Computed values

1. CaMg₂PBi (P3m1, no. 156): GGA-PBE orientationally averaged effective hole mass (harmonic average) 0.203 m_e